- Cs2SeI4 (space group I4/mmm), +1.2% biaxial strain in the (001) plane: r²SCAN+D3(BJ) average volume per atom 51.3 Å³/atom